Calculated properties

| Compound | System | Theory | Remark | ¹⁷O NMR quadrupolar coupling parameter C_Q [MHz] | Quadrupolar asymmetry |
|---|---|---|---|---|---|
| a-InGaZnO4 (cooling rate 3 K/ps) | O atom (of a hydroxyl; neighbours Zn at 1.94 Å (which has 5 O), In at 2.41 Å (5 O); H at 0.971 Å; 0.97 Å from the defect) at interstitial H (charge -1; as a hydroxyl; nearest metals Zn at 2.3 Å, Ga at 2.3 Å, In at 2.5 Å, Ga at 2.8 Å and In at 2.8 Å) | r²SCAN | such values missed their lab check; a learned potential made the glass; it may ionize in a larger cell; metals trap two of the electrons, and in HSE06 such forms are almost never as stable as charge +1 | 5.55 | 0.79 |